r2SCAN meta-GGA predicts that Si3Sn in P3m1, no. 156 (at a pressure of 2 GPa) has a lattice parameter along the a axis of 3.991 Å, a cell parameter along the c axis of 6.638 Å, a density ρ of 3.682 g/cc, a mean NN distance of 2.403 Å, a shortest Si–neighbor distance in the first coordination shell of 2.345 Å and a distance from silicon to the furthest atom in its first coordination sphere of 2.583 Å.
r2SCAN meta-GGA gives AlCo5Ta2 in C222, no. 21 a lattice parameter along the a axis of 5.151 Å, a unit-cell parameter b of 7.533 Å, a cell parameter along the c axis of 5.202 Å, a density ρ of 11.24 g/cc, a mean NN distance of 2.524 Å and a shortest Al–neighbor distance in the first coordination shell of 2.533 Å.
r2SCAN meta-GGA gives HfO2 in Pca21 a lattice parameter along the a axis of 5.247 Å, a unit-cell parameter b of 5.030 Å, a cell parameter along the c axis of 5.059 Å, a density ρ of 10.47 g/cc, a mean NN distance of 2.060 Å and a shortest O–neighbor distance in the first coordination shell of 2.032 Å. As measured, HfO2 (phase not stated) has a density of 10.2 g/cm³.
r2SCAN meta-GGA gives AlHfIn2 in I-4m2, no. 119 a lattice parameter along the a axis of 4.152 Å, a cell parameter along the c axis of 9.469 Å, a density ρ of 8.852 g/cc and a mean NN distance of 2.936 Å.
r2SCAN meta-GGA gives S2Si in P3221, no. 154 a lattice parameter along the a axis of 5.755 Å, a cell parameter along the c axis of 6.805 Å, a density ρ of 2.353 g/cc, a mean NN distance of 2.140 Å, a shortest S–neighbor distance in the first coordination shell of 2.140 Å and a distance from sulfur to the furthest atom in its first coordination sphere of 2.145 Å. When S2Si (orthorhombic, Ibam) is measured, the density is 2.02 g/cm³.
r²SCAN+D3(BJ) predicts that NiSe2 in P-3m1, no. 164 (biaxially strained by -2.4% in the (0001) plane) has a lattice parameter along the a axis of 3.456 Å, a cell parameter along the c axis of 5.127 Å, a density ρ of 6.784 g/cc, a mean NN distance of 2.357 Å, a shortest Ni–neighbor distance in the first coordination shell of 2.357 Å and a distance from nickel to the furthest atom in its first coordination sphere of 2.357 Å. In the lab, unstrained NiSe2 (pyrite, Pa-3) shows a density of 6.72 g/cm³ (powder, 298 K, pycnometry).
r2SCAN meta-GGA gives Ag2HgS4Sn in I-42m, no. 121 (uniaxial strain ε = +1% along [001]) a lattice parameter along the a axis of 5.731 Å, a cell parameter along the c axis of 12.06 Å, a density ρ of 5.561 g/cc, a mean NN distance of 2.476 Å, a shortest Ag–neighbor distance in the first coordination shell of 2.549 Å and a distance from silver to the furthest atom in its first coordination sphere of 2.549 Å. As measured, unstrained Ag2HgS4Sn (orthorhombic) has a density of 5.774 g/cm³ (calculated from lattice parameters, X-ray).
r²SCAN+rVV10 predicts that Cl4HgTi2 in C2/m, no. 12 (at a pressure of 2 GPa) has a lattice parameter along the a axis of 17.01 Å, a unit-cell parameter b of 3.176 Å, a cell parameter along the c axis of 5.759 Å, a density ρ of 4.681 g/cc and a mean NN distance of 2.545 Å.
r2SCAN meta-GGA predicts that Bi2O7Te2 in C2/m, no. 12 (uniaxial strain ε = -2% along [100]) has a lattice parameter along the a axis of 7.999 Å, a unit-cell parameter b of 7.864 Å, a cell parameter along the c axis of 5.966 Å, a density ρ of 7.019 g/cc, a mean NN distance of 2.016 Å and a shortest Te–neighbor distance in the first coordination shell of 1.898 Å.
r2SCAN meta-GGA predicts that CsH4K3 in I4/mmm, no. 139 has a lattice parameter along the a axis of 5.916 Å, a cell parameter along the c axis of 11.66 Å, a density ρ of 2.068 g/cc, a mean NN distance of 2.847 Å, a shortest Cs–neighbor distance in the first coordination shell of 2.958 Å and a distance from cesium to the furthest atom in its first coordination sphere of 3.113 Å.
r2SCAN meta-GGA gives O4Sc5Y3 in C2, no. 5 a lattice parameter along the a axis of 6.418 Å, a unit-cell parameter b of 10.12 Å, a cell parameter along the c axis of 6.412 Å, a density ρ of 4.433 g/cc, a mean NN distance of 2.237 Å and a lattice angle β of the conventional cell of 92.73 deg.
r2SCAN meta-GGA gives Cu2HgSe2SnTe2 in Fmm2, no. 42 a lattice parameter along the a axis of 8.579 Å, a unit-cell parameter b of 8.600 Å, a cell parameter along the c axis of 11.90 Å, a density ρ of 6.501 g/cc, a mean NN distance of 2.533 Å and a shortest Cu–neighbor distance in the first coordination shell of 2.448 Å.
r2SCAN meta-GGA predicts that GaSc in P21/m, no. 11 has a lattice parameter along the a axis of 4.043 Å, a unit-cell parameter b of 3.872 Å, a cell parameter along the c axis of 5.474 Å, a density ρ of 4.782 g/cc, a mean NN distance of 2.698 Å and a mean separation ⟨d⟩ between gallium and its 9 closest neighbors of 2.820 Å.
r2SCAN meta-GGA predicts that Nb2WZn in P4/mmm, no. 123 has a lattice parameter along the a axis of 3.285 Å, a cell parameter along the c axis of 6.102 Å, a density ρ of 10.97 g/cc, a mean NN distance of 2.778 Å and a mean separation ⟨d⟩ between niobium and its 14 closest neighbors of 2.963 Å.
r²SCAN+rVV10 gives GePdS4 in P2/m, no. 10 (at a pressure of 2 GPa) a lattice parameter along the a axis of 5.932 Å, a unit-cell parameter b of 3.425 Å, a cell parameter along the c axis of 5.849 Å, a density ρ of 4.551 g/cc, a mean NN distance of 2.369 Å and a shortest Pd–neighbor distance in the first coordination shell of 2.370 Å.
HSE06 hybrid DFT predicts that Cs2LiBiBr6 in Fm-3m has a lattice parameter along the a axis of 11.25 Å, a density ρ of 4.482 g/cc and a mean NN distance of 3.023 Å.
r2SCAN meta-GGA gives MoW3 in Ama2, no. 40 a lattice parameter along the a axis of 5.059 Å, a unit-cell parameter b of 7.128 Å, a cell parameter along the c axis of 7.130 Å, a density ρ of 16.73 g/cc and a mean NN distance of 2.596 Å.
r2SCAN meta-GGA predicts that Ga5HfRu in P4/mmm, no. 123 has a lattice parameter along the a axis of 4.192 Å, a cell parameter along the c axis of 6.649 Å, a density ρ of 8.928 g/cc and a mean NN distance of 2.604 Å.
r2SCAN meta-GGA predicts that SnGeSeTe in R3m has a lattice parameter along the a axis of 4.205 Å, a cell parameter along the c axis of 22.14 Å, a density ρ of 5.849 g/cc, a mean NN distance of 2.826 Å, a shortest Ge–neighbor distance in the first coordination shell of 2.831 Å and a distance from germanium to the furthest atom in its first coordination sphere of 3.181 Å.
r2SCAN meta-GGA gives Lu2In2GaN5 in R-3m a lattice parameter along the a axis of 3.290 Å, a cell parameter along the c axis of 39.25 Å, a density ρ of 9.739 g/cc and a mean NN distance of 2.296 Å.
r2SCAN meta-GGA gives YScIn2N4 in P4/mmm (+2.4% biaxial strain in the (001) plane) a lattice parameter along the a axis of 4.796 Å, a cell parameter along the c axis of 4.630 Å, a density ρ of 6.541 g/cc, a mean NN distance of 2.315 Å, a shortest Y–neighbor distance in the first coordination shell of 2.315 Å and a distance from yttrium to the furthest atom in its first coordination sphere of 2.398 Å.
r²SCAN+D3(BJ) gives F6NO2Pt in Cmmm, no. 65 (at a pressure of 3 GPa) (remark: doubtful: two programs disagree under rVV10) a lattice parameter along the a axis of 6.305 Å and a volume strain εV of -9.031 %.
r²SCAN+D3(BJ) gives Se2V in R3m, no. 160 (at a pressure of 1 GPa) a lattice parameter along the a axis of 3.317 Å, a cell parameter along the c axis of 18.69 Å, a density ρ of 5.843 g/cc, a mean NN distance of 2.481 Å, a shortest V–neighbor distance in the first coordination shell of 2.480 Å and a distance from vanadium to the furthest atom in its first coordination sphere of 2.484 Å.
r2SCAN meta-GGA predicts that AlGaSe5 in I-4 has a lattice parameter along the a axis of 7.421 Å, a cell parameter along the c axis of 6.425 Å, a density ρ of 4.613 g/cc, a mean NN distance of 2.458 Å, a shortest Al–neighbor distance in the first coordination shell of 2.420 Å and a distance from aluminum to the furthest atom in its first coordination sphere of 2.420 Å.